Al (111)–B-terminated aluminium diboride-type AlB2 (10−14) interface by r2SCAN+rVV10 -> interfacial work of separation 2.11 J m-2, work of adhesion (capped at twice the metal surface energy) 2.06 J m-2, Young's contact angle 0 degrees, equilibrium interfacial distance d0 1.58 Å
I41/amd LuVO4(100) on P3121 Te(10-10) by r2SCAN+rVV10 -> interfacial work of separation 0.35 J m-2, minimum atom–atom distance between film and substrate 3.13 Å, dipole potential step across the interface 0.67 eV
LaNi2 (110)/Zn2SiO4 (11-20) by r2SCAN+rVV10 (remark: this method failed a lab check: work of separation) -> interfacial work of separation 2.48 J m-2
P21/m MoTe2(001) on P42/nmc Nb4O5(100) by r2SCAN+rVV10 -> interfacial work of separation 1.37 J m-2, minimum atom–atom distance between film and substrate 2.68 Å, Φ(MoTe2) − Φ(Nb4O5) 0.52 eV